a-InZnO (In:Zn = 1:1), O atom (bonded to 4 In at 2.08 to 2.33 Å), melt-quench model no. 4, without defects by r²SCAN with semicore states (remark: such values missed their lab check; a learned potential made the glass) → ¹⁷O C_Q -2.25 MHz
non-crystalline InGaZnO4, O atom (bonded to 2 In, 1 Ga and 1 Zn; 3.11 Å from the defect) at an O vacancy holding one H (charge +1; as H on metal; the missing O was bonded to 1 Ga and 3 Zn; nearest metals Zn at 1.8 Å, Zn at 1.9 Å, Zn at 2.6 Å, Ga at 3.0 Å and In at 3.4 Å) by r2SCAN (remark: such values missed their lab check; a learned potential made the glass) → ¹⁷O C_Q -2.99 MHz, quadrupolar asymmetry 0.55